First-principles data

1. CaMnF6 (space group P312): HSE06 magnetic moment 0.38 μ_B/atom
2. Ta4Co7Ag (space group R-3m), -1% uniaxial strain along [1-100]: r2SCAN magnetic moment 0.94 μ_B/atom
3. Zr3V2Se10 (space group C2/m): HSE06+D3(BJ) magnetic moment 0.14 μ_B/atom
4. MnCo2In (space group Fm-3m): OFR2 magnetic moment 1.13 μ_B/atom
5. Ca5CrNi2O8 (space group P4/mmm): PBEsol magnetic moment 0.40 μ_B/atom
6. WFeIr6 (space group P4/mmm): HSE06 magnetic moment 0.00 μ_B/atom
7. Pt7Co (space group I4/mmm), on the lattice of Rh7Co: HSE06 magnetic moment 0.00 μ_B/atom
8. BeMnO2 (space group I-42d), on the lattice of BeCdO2: HSE06 magnetic moment 1.25 μ_B/atom
9. Cd4MnPd5 (space group P4/mmm), spins alternating (100) planes: r2SCAN magnetic moment 0.00 μ_B/atom
10. FeAu (space group R-3m), spins alternating (0001) planes: PBEsol magnetic moment 0.00 μ_B/atom
11. ordered Mn2HgSe0.5Te2.5 (space group Cm), on the lattice of Cd4Hg2SeTe5: PBEsol magnetic moment 1.66 μ_B/atom
12. CuRuFeAl (space group F-43m): PBEsol+SOC magnetic moment 0.70 μ_B/atom
13. CaCoSb2 (space group P4/nmm), at 8 GPa: LDA+SOC magnetic moment 0.12 μ_B/atom
14. BaMn2F6 (space group P-31m), spins 120° spiral: PBEsol magnetic moment 0.00 μ_B/atom
15. PtNi6Ge (space group P-6m2), spins alternating (0001) planes: PBEsol magnetic moment 0.19 μ_B/atom
16. RuNiF6 (space group R-3), on the lattice of FeNiF6: r2SCAN magnetic moment 0.50 μ_B/atom